Calculated properties

O substituting for N at the Σ5 (310)[001] symmetric tilt grain boundary in rock-salt TiN, substituting on the most compressed N site, one solute atom per 0.57 nm² | r²SCAN (remark: not checked against measurements) | solute binding energy relative to a substitutional site in bulk TiN, negative if bound 0.31 eV